DFT results

compound; space group; case; method; C13 [GPa]; C33 [GPa]; C44 [GPa]; strain-induced change in total energy [meV/atom]; ⟨σ_∥⟩ (tension positive) [GPa]; Poisson's ratio from the Hill-averaged bulk and shear moduli
tetragonal ordered Mg0.5Hg0.5S; P-4m2; (001) in-plane biaxial strain of -1%; GGA-PBEsol; 53.19; 69.86; 23.74; 0.705; -0.475; 0.377